Computed values

KVCl₆ (#216) was studied in DFT-PBEsol (remark: doubtful), where its harmonic mean of the directional hole effective masses equals 1.502 m_0. Within DFT (r2SCAN), Na₂HfCl₄Br₂ (#12) (remark: doubtful) is found to have a harmonic mean of the directional hole effective masses of 2.128 m_0. palmierite-type Ba₃Nb₂O₈ (-1% biaxial strain in the (0001) plane) was studied in DFT (r2SCAN), where its harmonic mean of the directional hole effective masses equals 2.114 m_0, its E_strained − E_unstrained equals 1.407 meV atom⁻¹ and its mean in-plane stress (negative in compression) equals -1.044 GPa. Within LMBJ, Ag2ZnGeSSe3 (Cm) (remark: doubtful) is found to have a harmonic mean of the directional hole effective masses of 0.480 m_0. Within r2SCAN+rVV10, YInHf₂O₇ (#74) (remark: doubtful) is found to have a harmonic mean of the directional hole effective masses of 1.112 m_0. Within AM05, anti-Ruddlesden–Popper Ca₄Bi₂O (+1.5% biaxial strain in the (100) plane) is found to have a harmonic mean of the directional hole effective masses of 0.167 m_0. SrIn₂CdCl₆ (#146) was studied in HLE16 (remark: doubtful), where its harmonic mean of the directional hole effective masses equals 6.447 m_0. Within r2SCAN+D3(BJ), C₃₄H₂₀F₄O₂ (#2) (at 6 GPa) (remark: doubtful) is found to have a harmonic mean of the directional hole effective masses of 1.381 m_0. Al₂B₄SbPAs₄ (#8) was studied in DFT (r2SCAN), where its harmonic mean of the directional hole effective masses equals 0.244 m_0. Ba3SrSn2O8 (Amm2) was studied in DFT (r2SCAN) (remark: doubtful), where its harmonic mean of the directional hole effective masses equals 1.502 m_0. WMoO₆ (#156) (P3m1 order with 67% unlike pairs) was studied in DFT-PBEsol, where its harmonic mean of the directional hole effective masses equals 1.891 m_0 and its relative energy vs. R3m ordering equals -0.302 meV atom⁻¹. CaBi2O6 (P-31m) (-1% biaxial strain in the (10-10) plane) was studied in DFT-PBEsol (remark: doubtful), where its harmonic mean of the directional hole effective masses equals 3.459 m_0. Within SG4, Yb₂O₂S (#164) (at 6 GPa) (remark: 4f levels left out) is found to have a harmonic mean of the directional hole effective masses of 0.869 m_0. Within DFT (r2SCAN), B₂Al₃As₄Sb (#44) (remark: doubtful) is found to have a harmonic mean of the directional hole effective masses of 0.345 m_0. InGa₄PAs₄ (#160) (at 4 GPa) was studied in DFT-PBEsol, where its harmonic mean of the directional hole effective masses equals 0.122 m_0. C₃H₉In (#86) (at 4.5 GPa) was studied in DFT (LDA), where its harmonic mean of the directional hole effective masses equals 1.114 m_0. BaTa2As2O11 (R-3m) was studied in DFT-PBEsol (remark: doubtful), where its harmonic mean of the directional hole effective masses equals 1.521 m_0. Within TASK, SnHgZn₂S₄ (#121) is found to have a harmonic mean of the directional hole effective masses of 1.409 m_0. Within TASK, ZrMo₂O₈ (#12) (+0.8% uniaxial strain along [001]) is found to have a harmonic mean of the directional hole effective masses of 2.491 m_0. Within HSE06+D3, C₇H₃ClN₂O₂ (#2) (remark: doubtful) is found to have a harmonic mean of the directional hole effective masses of 3.224 m_0. SO₃ (#14) was studied in r2SCAN+D4, where its harmonic mean of the directional hole effective masses equals 3.444 m_0 and its median optical excitation energy equals 11.62 eV. wolframite-type NiWO₄ (-1% biaxial strain in the (010) plane) was studied in DFT-PBEsol (remark: doubtful), where its harmonic mean of the directional hole effective masses equals 1.020 m_0. Within optPBE-vdW, C₁₃H₉BrN₂O₂Te (#14) (remark: doubtful) is found to have a harmonic mean of the directional hole effective masses of 5.986 m_0. Within TPSS, LiS (#194) (+4.5% biaxial strain in the (0001) plane, other dimensions held) is found to have a harmonic mean of the directional hole effective masses of 0.920 m_0. Within AM05, KBaP (#216) is found to have a harmonic mean of the directional hole effective masses of 1.272 m_0. Zr₃GeO₈ (#121) (at 3 GPa) was studied in WC, where its harmonic mean of the directional hole effective masses equals 1.868 m_0. SrHfO3 (Cmcm) (-1% uniaxial strain along [100]) was studied in DFT-PBEsol, where its harmonic mean of the directional hole effective masses equals 2.342 m_0, its E_strained − E_unstrained equals 0.559 meV atom⁻¹ and its tension-positive uniaxial stress equals -0.811 GPa. Within DFT (r2SCAN), BaHTeI (#186) is found to have a harmonic mean of the directional hole effective masses of 1.190 m_0, a VRH shear modulus G of 3.76 GPa, a Hill-averaged Young's modulus of 10.29 GPa, an elastic constant C11 of 20.37 GPa and an elastic constant C12 of 17.72 GPa. Within r2SCAN+D3(BJ), C₂H₈N₄O₃ (#14) (at 1 GPa) (remark: doubtful) is found to have a harmonic mean of the directional hole effective masses of 3.485 m_0. Within TASK, Ga₂Zn₂O₅ (#164) (remark: doubtful) is found to have a harmonic mean of the directional hole effective masses of 1.385 m_0. Within DFT (LDA), Ag₂CO₃ (#11) (+2% uniaxial strain along [001]) (remark: doubtful) is found to have a harmonic mean of the directional hole effective masses of 1.282 m_0. Within DFT-PBEsol, Tl₂TeCl₄Br₂ (#139) is found to have a harmonic mean of the directional hole effective masses of 2.302 m_0.